Calculated properties

DFT-r2SCAN predicts that cubic antiperovskite Ca3GeO (4 GPa) has a median energy of the optical transitions of 2.302 eV. mBJ gives TiLi2Na2S2O2 (space group C2/m, #12) a median energy of the optical transitions of 5.138 eV. DFT-HSE06 gives SnHgAg2S2Se2 (space group Cm, #8) (remark: doubtful) a median energy of the optical transitions of 4.555 eV. r2SCAN+D3(BJ) predicts that AuS2Cl (space group C2221, #20) (+1% strain applied along the [100] axis) has a median energy of the optical transitions of 2.464 eV, an energy relative to the unstrained cell of 0.799 meV/atom and a uniaxial stress, positive in tension of 1.123 GPa. HSE06+BSE gives GaPbF5 (space group C2/c, #15) a median energy of the optical transitions of 7.667 eV. HSE06+BSE predicts that MgCa2O2I2 (space group C2/m, #12) has a median energy of the optical transitions of 6.307 eV. HSE06+BSE gives Cd3GeS3Te (space group Amm2, #38) a median energy of the optical transitions of 4.086 eV. DFT-PBEsol gives SrN6 (space group P21/m, #11) (+1% strain applied along the [100] axis) a median energy of the optical transitions of 5.688 eV, an energy relative to the unstrained cell of 0.200 meV/atom and a uniaxial stress, positive in tension of 0.637 GPa. DFT-PBEsol gives ZrBaF6 (space group Fm-3m, #225) a median energy of the optical transitions of 11.56 eV. DFT-r2SCAN gives K5H4F (space group R-3m, #166) a median energy of the optical transitions of 7.521 eV. r2SCAN+D3(BJ) predicts that CN6O (space group Pnma, #62) (4 GPa) has a median energy of the optical transitions of 6.692 eV. DFT (LDA) gives Ge-III (+3% biaxial strain parallel to (100)) a median energy of the optical transitions of 1.883 eV, an energy relative to the unstrained cell of 15.23 meV/atom and a mean in-plane stress, positive in tension of 3.836 GPa.